formula; space group; system; method; lowest zone-center optical phonon frequency (negative if imaginary) [cm⁻¹]
HfSn2O6; P-31m; -; LC-ωPBE; 109.7
CdRh2Al; Fm-3m; on the lattice of CdRh2In; DFT-PBEsol; 137.9
ZnAl2Se4; I-42m; -; HISS; 94.82
MgCuAl; Imma; -; hybrid DFT (HSE06); 97.16